1. substitutional Ru on the Co sublattice at the Σ5 (310)/[001] STGB in fluorite CoSi₂, most favorable segregation site, 1 solute per 0.89 nm²: r²SCAN shortest Ru-Si distance from the solute 2.39 Å, Bader charge of the Ru solute -0.94 e, site volume of the Ru solute from Voronoi tessellation 13.7 Å3